1. AlCo2Si2 (#164), Zn_Al, substituted fraction x = 1/9: HSE06 near-Fermi-level density of states (DOS, window half-width ≈ 0.4 eV) 0.256 states/eV per atom